DFT results

A 2D slab of potassium iodide (KI) (on the lattice of TlI) was studied in DFT (PBEsol), where its lowest optical phonon frequency at Γ (imaginary shown as negative) equals 23.92 cm-1.
Pt4GeSi3 (space group Pm) (-1% uniaxial strain along [100]) was studied in DFT (PBEsol), where its maximum distance from Ge to its first-shell neighbors equals 2.901 Å and its strain averaged over the two transverse directions equals 0.336 %.
ZrTiC2 (space group P4/mmm) was studied in DFT (PBE), where its stiffness matrix element C13 equals 105.2 GPa, its stiffness matrix element C33 equals 478.4 GPa, its stiffness matrix element C44 equals 157.2 GPa, its intraband plasma frequency ωp (isotropic average) equals 3.295 eV, its unscreened plasma energy in the basal plane equals 3.266 eV and its unscreened plasma frequency along c equals 3.353 eV.
Within DFT (PBEsol), CuW (space group R-3m) (-1.5% biaxial strain in the (0001) plane) is found to have a near-Fermi-level density of states (DOS, window half-width ≈ 0.2 eV) of 0.578 states/eV per atom, a mean Fermi velocity ⟨vF⟩ of 6.174 10⁵ m/s, a strain energy of 12.40 meV/atom and a direction-averaged in-plane stress σip (positive for tension) of -9.649 GPa.
Al2GaIn4P7 (space group R3m) (-2% uniaxial strain along [0001]) was studied in DFT (PBEsol), where its hole eff. mass (directional harmonic avg.) equals 0.222 m_0, its strain energy equals 3.646 meV/atom and its uniaxial stress (tension positive) equals -2.477 GPa.
Within MACE-MPA-0 (machine-learned potential), TaCaO3 (space group Pm-3m) is found to have a volume per atom of 13 A^3/atom.
Within DFT (PBE), ZnPb2S2Te (space group I4mm) (at 3 GPa) is found to have a calculated electronic band gap of 0.0 eV.
AgAu2N (space group P4/mmm) (+1% biaxial strain in the (001) plane) was studied in PET-OMat-S (machine-learned potential) (remark: without LO-TO splitting), where its highest phonon wavenumber at q = 0 (without LO–TO splitting) equals 439 cm-1.